DFT results

compound, space group, system, theory, remark, result
Y3Pd2Si3, Cmcm, "r2SCAN structure, axes a < b < c", DFT (r2SCAN), -, "(ρ₀λ)_a, constant mean free path 25.1 ×10⁻¹⁶ Ω m²; ρλ along the b axis at constant λ 25.2 ×10⁻¹⁶ Ω m²; product of bulk resistivity and electron mean free path for current along c, with constant mean free path 79.5 ×10⁻¹⁶ Ω m²; resistivity scaling figure of merit ρλ (constant-λ approximation, from orientation-averaged σ) 32.6 ×10⁻¹⁶ Ω m²"
"H-covered Ge(001)-2×1, strained by +1.5% in its plane", -, "reaction H* + H* → H2(g) (recombinative desorption) at neighbouring atoms of two dimers in one row (Ge-H and Ge-H), 2.64 nm² cell", transition-state theory on rev-vdW-DF2//r2SCAN+rVV10, r2SCAN+rVV10 missed its lab check on barriers, "log k (base 10, s⁻¹), 300 °C 1.8; log k (base 10, s⁻¹), 400 °C 3.5; log k (base 10, s⁻¹), 500 °C 4.8"
"3-atom Ni cluster on hydroxylated α-Al2O3(0001), with 15.3 bridging OH per nm²", -, "lowest-energy structure found, unreacted with the surface", rev-vdW-DF2, the same calculation in r2SCAN+rVV10 missed its lab check; may include a change of the surface itself, dissociation energy for loss of one atom as an isolated adatom 1.68 eV
gas-phase DEA channel (ZnBr2)2 + e⁻ → ZnBr2⁻ + ZnBr2, -, -, ωB97M-V//ωB97X-D3(BJ), not checked against measurements, thermochemical threshold at 0 K -0.34 eV
reaction Mo(acac)3* + O* → Mo(acac)2* + CH3C(O)2CHC(CH3)O* on Mo(110), -, acac: acetylacetonate, rev-vdW-DF2, this method puts whole depositions too far uphill, reaction energy at infinite separation of the adsorbed species 0.22 eV
"In-Ga-Zn oxide (amorphous, 2:1:2 metal atomic ratio)", -, "O atom (neighbours Zn at 2.03 Å (which has 4 O), In at 2.18 Å (5 O), In at 2.19 Å (5 O), In at 2.21 Å (5 O); 2.37 Å from the defect) at an O vacancy holding two H (charge +1; as two H on metals; the missing O was bonded to 3 In and 1 Zn; nearest metals In at 2.0 Å, Zn at 2.1 Å, In at 2.3 Å, In at 2.5 Å and Zn at 3.6 Å)", LAK on r2SCAN geometries, a learned potential made the glass; the structure isn't a minimum in HSE06; this form is never the stable one in HSE06, isotropic ¹⁷O hyperfine constant a_iso -26.9 MHz; ¹⁷O hyperfine coupling Axx (smallest-magnitude principal value) -12.8 MHz; principal ¹⁷O hyperfine coupling constant of intermediate magnitude -13.0 MHz; ¹⁷O HFC tensor principal value of greatest magnitude -54.7 MHz
clean InP(110), -, "reaction H2O(g) → OH* + H* (dissociative adsorption; OH goes to the In atom and H to the P atom) at two top atoms that surface each other across a trough (bare In and bare P), 1.47 nm² cell", r2SCAN+rVV10, charges from the smooth valence density, effective Bader charge at the TS geometry of the In atom taking part in the reaction 1.11 e; effective Bader charge at the TS geometry of the P atom taking part in the reaction -0.65 e; effective Bader charge at the TS geometry of the O atom taking part in the reaction -1.26 e; effective Bader charge at the TS geometry of the H atom taking part in the reaction 0.13 e
vapor-phase ligand metathesis of WF6 with TiCl4 giving WClF5 and TiCl3F, -, -, CCSD(T)//ωB97X-D3(BJ), not checked against measurements, enthalpy change of the reaction at 298 K 21.6 kJ mol⁻¹
"HCl adsorbed on Ir(111), with a quarter layer of O in fcc hollows (2×2)", -, "coverage 0.98 per nm², intact", rev-vdW-DF2, "at best metastable, as a reacted form is lower in r2SCAN+rVV10", closest bonding distance of adsorbate Cl to surface Ir 2.57 angstrom
addition channel of the gas-phase MoOCl4 + H2 reaction leading to MoH(OH)Cl4, -, -, ωB97X-D3(BJ), -, Hirshfeld (stockholder) charge of molybdenum in the product 0.71 e
gaseous Ir(CO)(NH3), -, name: ammine(carbonyl)iridium, B2GP-PLYP-D3(BJ)//ωB97X-D3(BJ), "not checked against measurements; includes a large, rough spin-orbit shift", EA_v 0.69 eV; EA_adiab 0.84 eV; vertical detachment energy of the anion 0.87 eV
clean Mo(110) vs. amorphous SiO2 with 4.1 OH/nm², -, "initial uptake of GaCl3 after the inhibitor aniline (100 Pa; a layer with a one-molecule gap in each cell wherever it stays), at 10 Pa precursor", transition-state theory on optB88-vdW//r2SCAN+rVV10 (no better than guessing on published processes), "r2SCAN+rVV10 missed its lab check on sticking probabilities; first steps on ideal surfaces, not a film's selectivity; one patch of a glass that a learned potential made; the slab has a lower form; this approach missed its lab check on selectivity; uptake on Mo(110) may be too high", base-10 logarithm of the uptake rate on Mo(110) relative to SiO2 at 150 °C 0.2; base-10 logarithm of the uptake rate on Mo(110) relative to SiO2 at 250 °C 0.6; base-10 logarithm of the uptake rate on Mo(110) relative to SiO2 at 350 °C 1.2